compound & space group & functional & reflectance at 450 nm [%] & reflectance at 550 nm [%] & reflectance at 633 nm [%] & reflectance at 650 nm [%] \\
\hline
CaNiPdAs$_2$ & I-4m2 & r2SCAN & 47 & 43 & 46 & 46 \\
ScNi$_6$Si$_4$ & P-6m2 & r2SCAN & 44 & 49 & 50 & 50 \\
TiCoCuGa & F-43m & r2SCAN & 42 & 44 & 49 & 51 \\
La$_8$Si$_5$Bi & I-4 & r2SCAN & 44 & 43 & 43 & 44 \\
PdPtCuSn & I-4m2 & r2SCAN & 48 & 49 & 53 & 54 \\
BaNiSi$_2$ & R-3m & r2SCAN & 38 & 34 & 35 & 35 \\
Y3Mg3AuZn2 & P-62m & r2SCAN & 52 & 69 & 66 & 66 \\
YPd$_4$CuSn$_2$ & R-3m & r2SCAN & 42 & 43 & 56 & 59 \\
La5Ge5Si2 & C2/m & r2SCAN & 50 & 52 & 52 & 52 \\
ZnAl$_6$ & Cmcm & r2SCAN & 91 & 91 & 91 & 91 \\
Mg$_4$AgGa$_3$ & Pmma & r2SCAN & 71 & 77 & 84 & 85 \\
Zr$_5$GaBi$_3$ & P6$_3$/mcm & r2SCAN & 47 & 49 & 54 & 55 \\
La$_2$PdCu$_3$Sb$_4$ & P-4m2 & r2SCAN & 52 & 54 & 54 & 55 \\
AgRh$_5$S$_8$ & F-43m & r2SCAN & 42 & 43 & 42 & 42 \\
Ni$_5$AuZn$_4$ & P4/mmm & r2SCAN & 45 & 57 & 61 & 62 \\
La$_2$Ga$_2$Si & C2/m & r2SCAN & 45 & 48 & 50 & 51 \\
YAu$_4$Ga & P2/m & r2SCAN & 60 & 69 & 71 & 72 \\
AlTa$_4$S$_8$ & P6$_3$/mmc & r2SCAN & 38 & 34 & 28 & 27 \\
LaIr5P2 & Immm & r2SCAN & 48 & 54 & 57 & 56 \\
SrSn$_2$ & Fd-3m & r2SCAN & 49 & 69 & 79 & 81 \\
Rb$_5$Au$_2$Te & I4/mcm & r2SCAN & 27 & 18 & 10 & 8 \\
Mg$_3$Pt$_4$Ge$_4$ & Immm & r2SCAN & 53 & 58 & 57 & 57 \\
Y$_3$Pd$_2$Cu$_4$ & C2/m & r2SCAN & 48 & 48 & 58 & 62 \\
Mg5Ir6Si & Immm & r2SCAN & 48 & 50 & 45 & 46 \\
Ba$_3$Ca$_2$Sb$_4$ & C2/m & r2SCAN+rVV10 & 39 & 40 & 37 & 36 \\
HfTiNiRh & F-43m & r2SCAN & 42 & 34 & 38 & 43 \\
Y$_2$IrPtSi$_4$ & Amm2 & r2SCAN & 44 & 50 & 51 & 52 \\
ScZr$_3$Sn$_2$C$_2$ & P3m1 & r2SCAN & 49 & 52 & 50 & 50 \\
MgHfPdAu & F-43m & r2SCAN & 35 & 43 & 55 & 60 \\
La$_3$Rh$_4$Ga$_4$ & I-43m & r2SCAN & 50 & 49 & 45 & 46 \\
Ta$_5$W$_6$Mo & Immm & r2SCAN & 51 & 51 & 57 & 59 \\
Y$_4$Al$_2$O & I4/mmm & r2SCAN & 47 & 45 & 54 & 54 \\